Computed values

| Crystal | Symmetry | System | Functional | Remark | Result |
|---|---|---|---|---|---|
| YRuIr | No. 74 | -3% equibiaxial strain in (001) | r²SCAN | - | mean atomic volume 17.4 Å^3/atom |
| Ta₃WCo₂ | No. 42 | - | OFR2 | - | enthalpy of formation -0.19 eV atom⁻¹ |
| TaAu₃Zn₂ | No. 123 | - | PBEsol | - | bulk elastic modulus 162 GPa |
| K₂LuTlI₆ | No. 146 | - | HSE06 | - | calculated lowest direct bandgap 4.229 eV |
| YNi2GeP | I4mm | - | PET-OMat-S (machine-learned potential) | without LO-TO splitting | ω_max(Γ) 323 cm^-1 |
| Ag2CdGeTe4 | I-4 | - | SevenNet-l3i5 (machine-learned potential) | - | Hill shear modulus 10.61 GPa; Young's modulus (Voigt–Reuss–Hill average) 28.86 GPa; elastic tensor component C11 43.71 GPa; elastic tensor component C12 29.40 GPa; elastic tensor component C13 30.11 GPa; elastic tensor component C33 41.62 GPa |
| SrCu₂Al₃ | No. 191 | lattice parameters set to SrAg₂Al₃ values | MS2 | - | D(E) averaged from about 0.2 eV below to about 0.2 eV above EF 0.338 states/eV per atom |
| NaLi₂Lu₃S₆ | No. 12 | - | HSE06 | - | calculated bandgap energy 3.14 eV |
| Rb₂H₂S | No. 139 | - | HSE06 | - | lattice parameter along the a axis 5.628 Å; c 7.540 Å; density 2.851 g/cm³; avg. NN distance rNN 2.255 Å |
| ordered Ba₀.₅Ca₀.₅Ag₂Si₂ | No. 65 | - | LDA | doubtful: it includes the strain energy of another functional's geometry | enthalpy of formation -0.31 eV atom⁻¹ |
| CdAl₄As₄S | No. 160 | -0.75% equibiaxial strain in (0001) | HSE06 | - | calculated lowest direct bandgap 2.418 eV |
| LiYAuIn | No. 216 | - | PBEsol | without LO-TO splitting | ω_max(Γ) 319 cm^-1 |